DFT results

| Formula | Case | Method | Calculated bandgap energy [eV] |
|---|---|---|---|
| Pd7Ag2 | (10-11) film, about 11 Å thick ({311} on the underlying cubic axes), with Cd for the outermost Ag | HSE06 | 0.00 |